DFT results

tantalum monosulfide (TaS) in I41md, (001)-oriented surface by r²SCAN+rVV10 → surface energy per unit area 1.37 J/m^2
BaLaNiPd (001) surface in Pmmn, non-spin-polarized by r²SCAN+rVV10 → surface energy per unit area 0.32 J/m^2
TiTaAuN (0001) surface in P63mc by r2SCAN meta-GGA → surface energy per unit area 1.84 J/m^2
Fe7Co2 in P-3m1, (01-11) surface by r2SCAN meta-GGA → surface energy per unit area 2.78 J/m^2
InOCl in R3m, (01-15) surface by r²SCAN+rVV10 (remark: may be polar) → surface energy per unit area 0.67 J/m^2
SnGe9 (105) surface in I-4m2 by r²SCAN+rVV10 → surface energy per unit area 1.23 J/m^2
Zn2InS4 (0001) surface in R-3m by r²SCAN+rVV10 → surface energy per unit area 0.30 J/m^2
YZr36Ni11N12 in Pmm2, (101) surface, no spin by r2SCAN meta-GGA → surface energy per unit area 1.71 J/m^2
Sc4MgRu6As6 (110) surface in Im-3m by r2SCAN meta-GGA → surface energy per unit area 1.67 J/m^2
(NH4)3RbSn4Cl8F4 in P1, (110) surface by r2SCAN meta-GGA → surface energy per unit area 0.12 J/m^2
columbite-type magnesium niobate (310) surface by r2SCAN meta-GGA → surface energy per unit area 1.20 J/m^2
Ti16Ru15Sb (10-11) surface in R3m by r2SCAN meta-GGA → surface energy per unit area 2.53 J/m^2